crystal & system & functional & remark & result \\
\hline
amorphous In-Ga-Zn oxide (In:Ga:Zn = 2:1:2) & In atom (bonded to 6 O; 3.51 Å from the defect) at an O vacancy holding two H (charge 0; as two H on metals; the missing O was bonded to 1 In, 1 Ga and 2 Zn; nearest metals Zn at 2.0 Å, Zn at 2.0 Å, Ga at 2.5 Å, In at 2.8 Å and Zn at 3.1 Å) & DFT-r2SCAN & not checked against measurements; a learned potential made the glass; includes a lasting rearrangement of the glass; with the core hole its sign may differ & initial-state In 1s binding-energy shift (relative to its element's mean in the defect-free film) 0.29 eV; initial-state In 1s binding-energy shift (relative to the same atom without the defect) 0.32 eV \\
Ti(0001) bearing 3.4 terrace Cl per nm² & etch step *TiCl + *Cl → TiCl2(g) (the Ti is an adatom, and takes Cl from the terrace), 1.19 nm² surface cell & r²SCAN+rVV10 & not checked against measurements; r2SCAN+rVV10's magnetism here may be an artefact; the open-shell product is less sure & reaction energy (to the separated products) 4.55 eV; desorption energy of the gaseous product 4.55 eV; desorption energy of the gaseous product (from its lowest adsorbed form found) 4.70 eV \\
conversion of surface-bound Me-amd and CH₃CH₂OH into surface-bound HMe-amd and CH₃CH₂O on nickel (111) & HMe-amd: N,N'-dimethylacetamidine, Me-amd: N,N'-dimethylacetamidinate & RPBE//rev-vdW-DF2 & - & activation barrier from the separately adsorbed reactants 0.68 eV \\
non-crystalline In–Ga–Zn oxide with [In]:[Ga]:[Zn] = 2:2:1 & O atom (bonded to 4 In; 3.00 Å from the defect) at interstitial H (charge -1; as H on metal; nearest metals Ga at 1.6 Å, In at 2.7 Å, Zn at 2.8 Å, In at 3.1 Å and Ga at 3.5 Å) & DFT-r2SCAN & such values missed their lab check; a learned potential made the glass; usually not the lowest form at this charge; includes a lasting rearrangement of the glass & quadrupole coupling C_Q of ¹⁷O -2.15 MHz; field-gradient asymmetry η 0.62 \\